In-Ga-Zn oxide (amorphous, 1:4:1 metal atomic ratio), O atom (neighbours Ga at 1.81 Å (which has 4 O), Ga at 1.90 Å (3 O), Ga at 2.04 Å (5 O); 2.89 Å from the defect) at an O vacancy (charge 0; the missing O was bonded to 1 In and 2 Ga; nearest metals Ga at 1.3 Å, Ga at 1.6 Å, In at 2.2 Å, In at 3.4 Å and Ga at 3.4 Å), 1 eV smearing, energy calibration from the experimental ZnO peak position; r2SCAN with a full core hole (remark: not checked against measurements; a learned potential made the glass); absolute height of the 1st of 3 peaks in the oxygen K-edge absorption spectrum: 1.14 Mb; O K-edge absorption cross section at the 2nd of 3 peaks: 0.81 Mb; peak absorption cross section σ_peak at the oxygen K edge (3rd peak out of 3): 0.65 Mb
In-Ga-Zn oxide (amorphous, 2:3:1 metal atomic ratio), O atom (neighbours Ga at 1.85 Å (which has 4 O), In at 2.09 Å (5 O), In at 2.14 Å (5 O)), pristine structure from quench run 7, 1 eV line broadening, absolute energy scale set by the measured peak of ZnO; LAK with a full core hole on r2SCAN geometries (remark: not checked against measurements; a learned potential made the glass); absolute height of the 1st of 5 peaks in the oxygen K-edge absorption spectrum: 0.90 Mb; O K-edge absorption cross section at the 2nd of 5 peaks: 0.67 Mb; peak absorption cross section σ_peak at the oxygen K edge (3rd peak out of 5): 0.73 Mb; absolute height of the 4th of 5 oxygen K-edge XAS peaks: 0.43 Mb; absolute height of the 5th of 5 oxygen K-edge XAS peaks: 0.39 Mb
amorphous In-Ga oxide (In:Ga = 1:2), mean spectrum of 8 random O atoms, defect-free, quenched sample 1, 1 eV broadening, energy scale calibrated to ZnO's measured peak; r2SCAN with a full core hole (remark: not checked against measurements; a learned potential made the glass); cross-section at the top of the only O K-edge NEXAFS peak: 1.09 Mb
amorphous InGaZnO4 of low density (5.53 g/cm³), O atom (neighbours Zn at 1.83 Å (which has 3 O), Ga at 1.84 Å (4 O), In at 2.15 Å (6 O); 3.07 Å from the defect) at an O vacancy (charge +2; the missing O was bonded to 1 Ga and 3 Zn; nearest metals Ga at 2.3 Å, Zn at 2.6 Å, Zn at 3.1 Å, Zn at 3.5 Å and Ga at 3.6 Å), 1 eV broadening, energy scale calibrated to ZnO's measured peak; LAK with a full core hole on r2SCAN geometries (remark: not checked against measurements; a learned potential made the glass); absolute height of the 1st of 2 peaks in the oxygen K-edge absorption spectrum: 0.91 Mb; O K-edge absorption cross section at the 2nd of 2 peaks: 0.95 Mb
amorphous In-Ga-Zn oxide (In:Ga:Zn = 10:1:1), O atom (neighbours In at 2.05 Å (which has 5 O), In at 2.09 Å (6 O), In at 2.10 Å (4 O); 2.18 Å from the defect) at an O vacancy (charge +2; the missing O was bonded to 4 In; nearest metals In at 2.2 Å, In at 2.4 Å, In at 2.7 Å, In at 2.8 Å and In at 3.5 Å), 1 eV broadening, energy scale calibrated to ZnO's measured peak; r2SCAN with a full core hole (remark: not checked against measurements; a learned potential made the glass); absolute height of the 1st of 5 peaks in the oxygen K-edge absorption spectrum: 0.97 Mb; O K-edge absorption cross section at the 2nd of 5 peaks: 0.53 Mb; peak absorption cross section σ_peak at the oxygen K edge (3rd peak out of 5): 0.65 Mb; absolute height of the 4th of 5 oxygen K-edge XAS peaks: 0.52 Mb; absolute height of the 5th of 5 oxygen K-edge XAS peaks: 0.50 Mb
amorphous Ga-Zn-O with Ga:Zn = 2:1, mean spectrum of 8 random O atoms, pristine structure from quench run 7, 1 eV line broadening, absolute energy scale set by the measured peak of ZnO; r2SCAN with half a core hole (remark: not checked against measurements; a learned potential made the glass); cross-section at the top of the only O K-edge NEXAFS peak: 1.14 Mb
In-Ga-Zn oxide (amorphous, 1:3:2 metal atomic ratio), O atom (neighbours Ga at 1.83 Å (which has 4 O), Zn at 1.97 Å (4 O), In at 2.20 Å (6 O)), pristine structure from quench run 8, 1 eV line broadening, absolute energy scale set by the measured peak of ZnO; LAK with a full core hole on r2SCAN geometries (remark: not checked against measurements; a learned potential made the glass); absolute height of the 1st of 3 peaks in the oxygen K-edge absorption spectrum: 0.98 Mb; O K-edge absorption cross section at the 2nd of 3 peaks: 0.78 Mb; peak absorption cross section σ_peak at the oxygen K edge (3rd peak out of 3): 0.46 Mb